Simulation summary

## AgRh2Sc3 (110) (P4/mmm, no. 123), 6.8 Å thick
r2SCAN results
vacuum work function: 3.81 eV

## AgCaPdSi2, (100) surface slab, thickness of about 10 Å, with substitution of the outermost Ag by Cu
PBEsol results
vacuum work function: 4.11 eV